Simulation summary

orthorhombic Dy3Sb2Te (space group Immm)
functional: r2SCAN+rVV10
energy of formation: -1.5 eV per atom

tetragonal ZrGa2 (space group I4_1/amd)
functional: BEEF-vdW
energy of formation: -0.5 eV per atom

rhombohedral Ti12Ga8N3 (space group R32)
functional: DFT-r2SCAN
energy of formation: -0.9 eV per atom

triclinic AlTe8Se7O32 (space group P1)
functional: r2SCANh
energy of formation: -0.9 eV per atom

β-antimony tribromide
functional: r2SCAN+rVV10
energy of formation: -0.7 eV per atom
measured: SbBr3 (orthorhombic): formation enthalpy -259.4 kJ/mol (298 K)

Ti3AlN (space group Pm-3m)
functional: DFT-r2SCAN
energy of formation: -1.0 eV per atom

rhombohedral cadmium indium telluride (space group R-3m), no spin
functional: r2SCAN+rVV10
energy of formation: -0.4 eV per atom

triclinic Lu16Bi15NbO48 (space group P1)
functional: DFT-r2SCAN
energy of formation: -2.5 eV per atom

cubic SmRh3B (space group Pm-3m)
functional: DFT-r2SCAN
energy of formation: -0.8 eV per atom

rhombohedral sodium metathioborate (space group R-3c)
functional: r2SCAN+rVV10
energy of formation: -0.9 eV per atom

hexagonal SrBe3O4 (space group P-62c)
functional: DFT-r2SCAN
energy of formation: -3.0 eV per atom

NaGa4 (space group I4/mmm)
functional: r2SCAN+rVV10
energy of formation: -0.2 eV per atom